DFT results

* (001)-oriented orthorhombic KZrF5 surface (space group Immm), 4.6 Å film: DFT-LDA EA 3.31 eV
* (11-20)-oriented trigonal InMnVF6 surface (space group P312), 8.2 Å film: r2SCAN meta-GGA total magnetic moment per atom 0.78 μ_B/atom
* HfGe2 (space group P6222), (0001) surface, 11.6 Å film: HSEsol (remark: doubtful: it includes the strain energy of another functional's geometry) surface energy γ 1.91 J/m2
* (010)-oriented orthorhombic Au6Ag2Ge surface (space group Cmmm), 21.1 Å film: r2SCAN meta-GGA average DOS within approximately ±0.2 eV of the Fermi level 0.352 states/eV per atom
* cubic NbRhCu4 (space group F-43m), neutral missing Cu atom (V_Cu), 24-atom cell, from the pure elements: r2SCAN meta-GGA E_form 0.91 eV
* (11-20)-oriented trigonal SrSn2Te3 surface (space group P-3m1), 6.8 Å film: PET-OMat-S (machine-learned potential) surface energy γ 0.43 J/m2
* orthorhombic Ti3Ru (space group Cmcm): HSE06 hybrid DFT (remark: doubtful: it includes the strain energy of another functional's geometry) ΔHf -0.44 eV/atom
* trigonal Na2CdSTe (space group P3m1): PET-OMat-S (machine-learned potential) elastic stiffness constant C44 10.81 GPa, polycrystalline Poisson's ratio ν (Hill average) 0.297, longitudinal wave velocity of the polycrystalline aggregate 3.246 km s⁻¹, aggregate shear-wave velocity VS 1.744 km s⁻¹, elastic Debye temperature θD 192.9 K
* tetragonal Pt2NiPdAu2Ga2 (space group P4mm): RPA@r2SCAN enthalpy of mixing ΔH_mix from the P4mm end members PtPdAuGa and PtNiAuGa 27.21 meV atom⁻¹
* CaBiS2Br (space group C2/m): r2SCAN meta-GGA electron band mass 0.41 m_0
* tetragonal YZr2Pd9 (space group P4/mmm), neutral missing Pd atom (V_Pd) (site 2 of 4), 24-atom cell, from the pure elements: r2SCAN+rVV10+SOC E_form 2.41 eV
* (11-20)-oriented rhombohedral KScS2 surface (space group R-3m), 9.5 Å film: HSE06 hybrid DFT ionization potential 5.02 eV